At the PBEsol level, H in fcc Al (at the Σ3 (111)[1-10] coherent twin STGB) (solute coverage 1.21 atoms/nm²) (remark: the same calculation in r2SCAN missed its lab check; the solute's site lies off the boundary plane) shows a solute segregation energy from its most stable site in bulk Al to the most favourable segregation site (negative for exothermic segregation) of -0.05 eV.